transition-state theory on HSE06-D3(BJ)//r2SCAN+rVV10 with a ωB97M-V cluster correction run on a-SiO₂ at a surface coverage of 4.1 OH/nm², reaction O-H* + O-SnMe3* → (O)2SnMe2* + CH4 (later ligand exchange; following O-H* + SnMe4 → O-SnMe3* + CH4; the grafted Sn is bonded to one O of the surface), 1.45 nm² cell (remark: r2SCAN+rVV10 missed its lab check on barriers; may be largely strain; one patch of a glass that a learned potential made) finished: log₁₀ k at 100 °C (barrier crossing, k in s⁻¹) = -8.5, log₁₀ k at 200 °C (barrier crossing, k in s⁻¹) = -4.4, log₁₀ k at 300 °C (barrier crossing, k in s⁻¹) = -1.7, log₁₀ k at 400 °C (barrier crossing, k in s⁻¹) = 0.2
transition-state theory on RPBE//r2SCAN+rVV10 run on bare Re(0001), reaction WCl5 → WCl4* + Cl* (dissociative adsorption), 1.05 nm² cell (remark: r2SCAN+rVV10 missed its lab check on barriers; a barrierless path may exist; a lower path may exist) finished: base-10 logarithm of the rate constant (s⁻¹) at 100 °C, with the adsorbed state as the initial state = 11.6, base-10 logarithm of the rate constant (s⁻¹) at 200 °C, with the adsorbed state as the initial state = 11.7, base-10 logarithm of the rate constant (s⁻¹) at 300 °C, with the adsorbed state as the initial state = 11.8, base-10 logarithm of the rate constant (s⁻¹) at 400 °C, with the adsorbed state as the initial state = 11.9
transition-state theory on RPBE//r2SCAN+rVV10 run on otherwise hydrogen-covered InN(0001) surface, reaction NH2* + H* → NH3(g) (recombinative desorption) at two neighbouring top atoms (In-NH2 and In-H), H on three top atoms in four, 1.30 nm² cell (remark: r2SCAN+rVV10 missed its lab check on barriers; the surface rearranged as it relaxed) finished: log10 k (k in s⁻¹) at 400 °C = 5.8, log10 k (k in s⁻¹) at 550 °C = 7.3, log10 k (k in s⁻¹) at 700 °C = 8.3
transition-state theory on HSE06-D3(BJ)//r2SCAN+rVV10 run on β-Si₃N₄(0001) (NH₂: 6.0/nm², NH: 6.0/nm²), reaction N-H* + N-Ta(NMe2)4* → (N)2Ta(NMe2)3* + HNMe2 (later ligand exchange; following N-H* + Ta(NMe2)5 → N-Ta(NMe2)4* + HNMe2; the grafted Ta is bonded to one NH of the surface), 1.50 nm² cell (remark: r2SCAN+rVV10 missed its lab check on barriers; may be largely strain) finished: log₁₀ k at 100 °C (barrier crossing, k in s⁻¹) = -7.1, log₁₀ k at 200 °C (barrier crossing, k in s⁻¹) = -2.9, log₁₀ k at 300 °C (barrier crossing, k in s⁻¹) = -0.2, log₁₀ k at 400 °C (barrier crossing, k in s⁻¹) = 1.8
transition-state theory on HSE06-D3(BJ)//r2SCAN+rVV10 run on (2×1)-reconstructed Si₀.₅Ge₀.₅(100) surface with each dimer atom terminated by one hydrogen atom, etch step (*Ge)(*Si)Si(OH)2 + H2O(g) + H2O(g) → (*Si)Si(OH)3 + *GeH + H2O(g) (H2O breaking the Si-Ge back bond, with a second H2O as the proton's relay; once the site has reacted with 1 H2O), at the Si that starts bonded to O at 1.64, O at 1.65, Si at 2.36 and Ge at 2.40 Å, whose 2.40 Å bond breaks, 1.22 nm² cell (remark: r2SCAN+rVV10 missed its lab check on barriers; one random arrangement of the alloy) finished: log10 of the forward rate constant (s⁻¹) at 25 °C, starting from the adsorbed reactant = -10.4, log10 of the forward rate constant (s⁻¹) at 250 °C, starting from the adsorbed reactant = -1.1, log10 of the forward rate constant (s⁻¹) at 600 °C, starting from the adsorbed reactant = 3.9
transition-state theory on HSE06-D3(BJ)//r2SCAN+rVV10 run on (001)-(2×1) surface of Ge, clean away from the reaction site, reaction CH3* → CH2* + H* (decomposition of an adsorbed fragment; the group's H moves to a surface Ge atom that is three or more bonds from its site) at the two atoms of one dimer (Ge-CH3 and Ge-H), 2.56 nm² cell (remark: r2SCAN+rVV10 missed its lab check on barriers; a lower path may exist; may be too high, as neighbouring dimers tilt alike at a saddle) finished: log10 k (k in s⁻¹) at 300 °C = -13.5, log10 k (k in s⁻¹) at 400 °C = -9.5, log10 k (k in s⁻¹) at 500 °C = -6.6
transition-state theory on HSE06-D3(BJ)//r2SCAN+rVV10 run on hydroxylated m-HfO₂(-111) with 2.3 terminal and 2.3 bridging OH per nm², reaction O-H* + SiH3Me → O-SiH2Me* + H2 (first ligand exchange), 1.31 nm² cell (remark: r2SCAN+rVV10 missed its lab check on barriers) finished: log_10 k(300 °C) for barrier crossing by the adsorbed reactant (k in s⁻¹) = 5.9, log_10 k(400 °C) for barrier crossing by the adsorbed reactant (k in s⁻¹) = 6.9
transition-state theory on rev-vdW-DF2//r2SCAN+rVV10 run on TiN(111) with a complete O layer at the next N layer's sites and H on 1/3 of the O, reaction O-H* + SiH3(NiPr2) → O-SiH3* + HNiPr2 (first ligand exchange), 0.93 nm² cell (remark: r2SCAN+rVV10 missed its lab check on barriers) finished: base-10 logarithm of the rate constant (s⁻¹) at 100 °C, with the adsorbed state as the initial state = 5.5, base-10 logarithm of the rate constant (s⁻¹) at 200 °C, with the adsorbed state as the initial state = 7.0, base-10 logarithm of the rate constant (s⁻¹) at 300 °C, with the adsorbed state as the initial state = 8.0, base-10 logarithm of the rate constant (s⁻¹) at 400 °C, with the adsorbed state as the initial state = 8.6
transition-state theory on r2SCAN+rVV10 run on dimerized silicon (100)-(2×1) with one Si–H bond per dimer atom, reaction Si-H* + Ge2H6 → Si-GeH3* + GeH4 (ligand exchange on a hydrogen-ended surface; GeH3 = germyl), 1.18 nm² cell (remark: not checked against measurements) finished: log_10 k(300 °C) for barrier crossing by the adsorbed reactant (k in s⁻¹) = -7.4, log_10 k(400 °C) for barrier crossing by the adsorbed reactant (k in s⁻¹) = -4.4
transition-state theory on HSE06-D3(BJ)//r2SCAN+rVV10 run on clean alpha-Al₂O₃ (0001), reaction SiH3* → SiH2* + H* (further dissociation; following SiH3(NiPr2) → SiH3* + NiPr2*; the grafted Si is bonded to one O of the surface), 1.37 nm² cell (remark: not checked against measurements) finished: log10 k (k in s⁻¹) at 100 °C = 8.1, log10 k (k in s⁻¹) at 200 °C = 8.9, log10 k (k in s⁻¹) at 300 °C = 9.5, log10 k (k in s⁻¹) at 400 °C = 9.8
transition-state theory on HSE06-D3(BJ)//r2SCAN+rVV10 run on bare GaN(10-10), reaction NH3 → NH2* + H* (dissociative adsorption), 0.99 nm² cell (remark: r2SCAN+rVV10 missed its lab check on barriers) finished: base-10 logarithm of the rate constant (s⁻¹) at 100 °C, with the adsorbed state as the initial state = 11.6, base-10 logarithm of the rate constant (s⁻¹) at 200 °C, with the adsorbed state as the initial state = 11.8, base-10 logarithm of the rate constant (s⁻¹) at 300 °C, with the adsorbed state as the initial state = 12.0, base-10 logarithm of the rate constant (s⁻¹) at 400 °C, with the adsorbed state as the initial state = 12.1
transition-state theory on HSE06-D3(BJ)//r2SCAN+rVV10 with a CCSD(T) cluster correction run on 4H-SiC(0001), with one H on each top Si atom, reaction Si-H* + AlMe3 → Si-AlMe2* + CH4 (ligand exchange on a hydrogen-ended surface), 0.98 nm² cell (remark: not checked against measurements; on the hexagonally stacked one of this polytype's two terraces) finished: log_10 k(300 °C) for barrier crossing by the adsorbed reactant (k in s⁻¹) = -4.8, log_10 k(400 °C) for barrier crossing by the adsorbed reactant (k in s⁻¹) = -2.3